Formula & Space group & Theory & Remark & Alloy formation enthalpy from the Fm-3m parent compounds SnP and LaP [meV/atom] \\
\hline
LaSn3P4 & Pm-3m & hybrid DFT (HSE06) & doubtful: it includes the strain energy of another functional's geometry & 138.1 \\